GaAlTe3 (R32)
functional: PBEsol
mean atomic volume: 27 A^3/atom